DFT results

formula & symmetry & system & method & remark & ionization energy [eV] \\
\hline
InGaTe2 & P3m1 & sheet, 1 layer & HSEsol & doubtful: this k-mesh is coarse for a metal & 5.80 \\
Ba4SnF10(101) surface & #87 & 10.3 Å film & GAM & - & 4.93 \\
SrCo4Ge6 & - & (001) surface slab, about 8 Å thick (on the ordered crystal's own axes) & OFR2 & - & 4.30 \\
SrZrSe3 & Pnma & (010) surface, 5.9 Å film & PBEsol & - & 5.66 \\
ordered Sn0.5Ge0.5(001) surface & #51 & 6.2 Å film, hydrogen-capped & optPBE-vdW & - & 5.10 \\
Rb2PdSSe(100) surface & #44 & 7.4 Å film & HSE06 & - & 2.98 \\
ordered Cd0.8Zn0.2Se0.2Te0.8(100) surface & #119 & 4.5 Å film & PBEsol & - & 5.35 \\
Sr2Ru3O8(110) surface & #12 & 10.8 Å film & HSE06 & - & 4.66 \\
Rb2MgFeH6(11-20) surface & #164 & 6.0 Å film & HSE06 & - & 3.59 \\
AsSe2 & #12 & free-standing 2D crystal, 3 layers & r2SCAN+D3(BJ) & - & 5.16 \\
silicon monosulfide & - & free-standing 2D crystal & r2SCAN & - & 5.19 \\
RbK2Bi(11-20) surface & #187 & 6.2 Å film & PBEsol & - & 2.12 \\